Simulation summary

With HSE, we obtain for a N substitutional on Si in zinc-blende Si0.5Ge0.5 (No. 216) (an ordered alloy, charge 0, spin 1/2, about Td symmetry, nucleus: Si with 4 Ge at 2.40 to 2.42 Å, 6.2 Å from the atom with the most spin, mean of 12 alike) (remark: the isotropic part lacks core polarization) a ²⁹Si HFC Axx (principal value of smallest magnitude) of -11.2 MHz, a ²⁹Si A-tensor principal component of second-largest magnitude of -11.5 MHz and a ²⁹Si A-tensor eigenvalue of greatest magnitude of -13.3 MHz.

With PBEsol at r²SCAN's lattice, we obtain for C on O's site next to C on O's site in monoclinic ZrO2 (P21/c) (charge -2, at a 4-fold site of O and a 3-fold site of O, C1 symmetry, local vibrational mode: the only one, mainly a stretch of C-C) (remark: its lab check passed, but had no case like this) a mode frequency (harmonic) of 1009 cm-1.

With ωB97M-V/C-PCM//B3LYP-D4, we obtain for the oxidation of the Ge–Si bond in the SiGe cluster model GeH(GeH3)(SiH3)-SiH3 by H2O2 in aqueous solution (extra explicit H2O: 3, etchant: 1 M, path: alternative to the lowest found, mechanism: one-step oxidation) (remark: this method missed its lab check; ωB97M-V's barriers for Ge and SiGe are far above those from measured etch rates) an overall free-energy barrier ΔG‡ (25 °C, largest climb from the reactants or any earlier minimum) of 143.9 kJ mol⁻¹.

Calculations on Mo(CO)2/β-Mo2N(001) (mixed Mo/N termination) with optB88-vdW//rev-vdW-DF2 (remark: the same calculation in rev-vdW-DF2 missed its lab check; the surface itself rearranges) yield a ΔEf [Mo(s), CH4(g), H2O(g), H2(g) reference] of 2.38 eV.

With a collision-limit estimate on r²SCAN-D4//PBE0-D3(BJ), we obtain for the gas-phase reaction TaF2(OH)3 → TaF2(OH)2 + OH (remark: not checked against measurements) a log₁₀ of the upper-bound high-pressure-limit rate coefficient in s⁻¹ at 200 °C of -33.9, a log₁₀ of the upper-bound high-pressure-limit rate coefficient in s⁻¹ at 300 °C of -24.7 and a log₁₀ of the upper-bound high-pressure-limit rate coefficient in s⁻¹ at 400 °C of -18.3.

With r²SCAN+rVV10, we obtain for monoclinic Hf0.75Zr0.25O2, space group P21/c, doped with gallium (6.25% of cation sites) and containing 1.56% compensating oxygen vacancies (fully relaxed, single Hf23Zr7Ga2O63 SQS) a density (ρ) of 8.909 g/cc and an effective polar phonon wavenumber of 343 cm-1.

With GGA-PBEsol, we obtain for the band of the O-H stretch of weakly hydrogen-bonded OH bonded to two Al (3 modes per cell) at the reacting site after the step O-H* + HfCl4 → O-HfCl3* + HCl on hydroxylated (0001) surface of α-Al2O3 at a bridging OH coverage of 15.3 nm⁻² (lateral cell size 1.4 nm²) (remark: the product may have lower forms) an average bond length for the stretching mode of 0.979 Å.

Calculations on a surface Mo atom (bonded to 2 O and 10 Mo, and to Cl of the adsorbate; 1.1 Å below the adsorbate-free surface's top heavy atom; one of 2 alike) beside intact adsorbed TaCl5 on 0.5 ML O(3-fold hollow)/Mo(110)-(2×1) (0.89 nm⁻² coverage) with r²SCAN+rVV10 (remark: at best metastable, as a reacted form is lower) yield a d_min(Mo–O) of 2.04 Å, a maximum Mo–O bond length of 2.25 Å, a smallest bond length d(Mo–Mo) of 2.63 Å, a Mo-Mo bond length (max) of 3.17 Å and a r(Mo_surf–Cl_ads) of 2.60 Å.

Calculations on a Si substitutional adjacent to an As substitutional in diamond-cubic germanium (No. 227) (at the measured lattice, charge +1, atom: Ge with 3 Ge at 2.45 to 2.46 Å and 1 As at 2.50 Å, 2.5 Å from the defect) with r²SCAN yield a QTAIM atomic charge of Ge in the ground state of 0.11 e and a shift in the QTAIM atomic charge of Ge from its value in the defect-free crystal of 0.11 e.

With ωB97M-V//ωB97X-D3(BJ), we obtain for the gas-phase dissociation Ir(C5Me5)(C2H4)⁻ → Ir(C5Me5)⁻ + C2H4 (remark: not checked against measurements) an energy of dissociation at 0 K of 2.72 eV.

Calculations on an interstitial O2 molecule in amorphous In-Zn oxide (In:Zn = 1:3) (at a site beside a void where it rests at charge 0 as a triplet O2 molecule, with O bonded to Zn at 2.36 Å, and O bonded to Zn at 2.31 Å, Fermi level at the conduction band minimum, against O2 gas) with HSE (remark: a learned potential made the glass; not checked against measurements, and a related check on crystals missed; without dispersion; one site in one model) yield an E^f (q = -1) of 1.49 eV and an E^f (q = -2) of 0.93 eV.

Calculations on the second intermediate in the aqueous cleavage of the Si-O bond of Si(CH2SiH3)(OH)2-OSiH3 (a cluster model of a low-k film or a silane's monolayer) by HF with H3O⁺ (3 further explicit waters, etchant at 1 mol/L, its parts already together, associative path; at this point: adduct) with ωB97M-V/SMD//B3LYP-D4 yield a Wiberg index of the scissile Si–O bond to the leaving group of 0.69, a net atomic charge of the silicon centre from intrinsic atomic orbitals of 1.83 e, an IAO atomic charge on the departing O atom of -1.02 e and a Wiberg bond index of the newly formed Si–F bond of 0.51.

Calculations on aqueous Ga-N scission with H2PO4⁻ as the etching species (Ga(OH)2(H2O)-NHGa(OH)2(H2O) cluster for GaN) (with 3 extra explicit water molecules and 1 M etchant, route where the new group first attaches to the metal) with ωB97M-V/C-PCM//B3LYP-D4 (remark: this method missed its lab check; the metal has fewer neighbors than in many solids, so may react far more easily than its film; the metal may hold too few waters; ωB97M-V's barriers on metals are below measured ones; forms with a further bridge, which can be much lower, were left out) yield an overall free-energy barrier ΔG‡ (25 °C, largest climb from the reactants or any earlier minimum) of 42.5 kJ mol⁻¹ and a lg(k/s⁻¹) per bond from Eyring theory at 25 °C and c(etchant) = 1 mol/L of 5.4.

With r²SCAN+rVV10//rev-vdW-DF2, we obtain for the reaction SiCl3OC(CH3)(CHC(CH3)(O))* → SiCl2OC(CH3)(CHC(CH3)(O))* + Cl* on Si-terminated NiSi2(111) (remark: the same calculation in rev-vdW-DF2 missed its lab check; a lower, chelated state may have been missed) a forward activation barrier from the adsorbed reactant of 1.09 eV.

With GGA-PBEsol, we obtain for MgO in the B1 (NaCl) phase ((001)-oriented film under +1% biaxial strain, space group I4/mmm, pseudocubic axes with a ≤ b, single domain, 0 K, constant strain) (remark: not checked against measurements; r2SCAN+rVV10 misses the rise in permittivity seen in real (Be,Mg)O films) an effective out-of-plane k value over ±1 MV/cm of 9.23, a through-thickness polarization induced by a 1 MV/cm field of 0.73 μC cm⁻² and a capacitive energy density at 1 MV/cm (E ⊥ film plane) of 0.36 J/cm³.

With transition-state theory on rev-vdW-DF2//r²SCAN+rVV10 (no better than guessing on published processes), we obtain for the initial uptake of trichloro(cyclopentadienyl)hafnium with no inhibitor on bare C54-TiSi2(001) substrate against an amorphous SiO2 substrate with 4.1 × 10¹⁴ OH/cm² (precursor pressure of 10 Pa) (remark: this method missed its lab check on sticking probabilities; first steps on ideal surfaces, not a film's selectivity; one patch of a glass that a learned potential made; the slab has a lower form; this approach missed its lab check on selectivity; uptake on SiO2 may be too low; uptake on TiSi2(001) may be too high) an orders of magnitude in uptake-rate ratio, TiSi2(001) over SiO2, at 150 °C of 2.3, an orders of magnitude in uptake-rate ratio, TiSi2(001) over SiO2, at 250 °C of 3.1 and an orders of magnitude in uptake-rate ratio, TiSi2(001) over SiO2, at 350 °C of 3.6.

With PBEsol ΔSCF on r²SCAN geometries, we obtain for a tungsten divacancy in 2H-tungsten diselenide (No. 194) (2H polytype, at the measured lattice, charge 0, atom: W with 6 Se at 2.47 to 2.55 Å, 3.2 Å from the defect) (remark: such values missed their lab check, which had only other elements) a binding-energy shift of the W 4f photoemission peak from its position in the defect-free material of 0.09 eV.

Calculations on a free-standing 0.75 nm diameter [100] nanowire of TiSi2 (Fddd) (with a the shortest axis and c the longest, 15 atoms per repeat, as Ti5Si10) with RPBE on rescaled r²SCAN geometries (remark: not checked against measurements; partly reconstructed from the ideal cut) yield a formation energy per atom relative to the parent bulk crystal at 0 K of 0.725 eV per atom and a surface excess energy based on nominal area at 0 K of 1.52 J/m^2.

With r²SCAN+rVV10, we obtain for the reaction Al* + 3 F* + CH3SH(g) → AlF2(SCH3)(g) + HF(g) at the added Al atom (originally bonded to 5 F) on alpha-AlF3 (01-12) slab with one surplus AlF3 formula unit on the surface (lateral cell area of 1.92 nm²) (remark: this method missed its lab check on which materials etch) a net reaction energy per atom removed of 4.23 eV.

Calculations on a free-standing (110) slab of polar orthorhombic (Pca21) Hf0.5Zr0.5O2 with 8 cation layers (c as the polar axis, Hf and Zr alternating plane by plane, 1 O removed from each face of the 37 Å² slab cell with 2 F added for each one) with one-shot HSE06 on r²SCAN+rVV10 orbitals and geometries (remark: not checked against measurements; the k-mesh can miss a band edge) yield an ionisation energy I (mean of top and bottom faces) of 8.91 eV, an E_vac − E_CBM averaged over both faces of 3.21 eV and a calculated band-gap energy (counting any surface states) of 5.70 eV.

With RPBE//rev-vdW-DF2, we obtain for splitting of chemisorbed SiHCl3 into adsorbed SiHCl2 and a chlorine adatom on Si-terminated MoSi2(112) with the tetragonal structure an ETS relative to the gas-phase reactant of 1.04 eV.

With r²SCAN, we obtain for interstitial O in β-Si3N4 (P63/m) (net spin 1 μB at charge -1 and 0 μB at charge -2) (remark: one charge is never the lowest (negative U); such values missed their lab check) a Franck–Condon relaxation energy in charge state -2 after a vertical transition from charge state -1 of 2.03 eV.

With r²SCAN + T-matrix and Boltzmann transport, we obtain for Mg on Ga's site in wurtzite GaN (P63mc) (charge -1, no free-carrier scattering, 1e20 defects/cm³, averaged over directions) (remark: this method missed its lab check on dopants that give free carriers; the defect's scattering is probably a little low) a lattice thermal conductivity (LTC) at T = 200 K of 261 W m⁻¹ K⁻¹, a lattice thermal conductivity (LTC) at T = 400 K of 123 W m⁻¹ K⁻¹ and a lattice thermal conductivity (LTC) at T = 600 K of 82.4 W m⁻¹ K⁻¹.

With r²SCAN on r²SCAN+rVV10 geometries, we obtain for one CH4 molecule in glassy Si4O5N2 (remark: not checked against measurements; a learned potential made the glass) a permeation energy barrier ΔE_perm (top of the easiest pathway through the glass, with the free gas as zero), median value for 5 cells of 3.13 eV and a median of ETS − E_min for diffusion over 5 cells (TS: highest point of the easiest path through the glass, min: lowest-energy site) of 2.79 eV.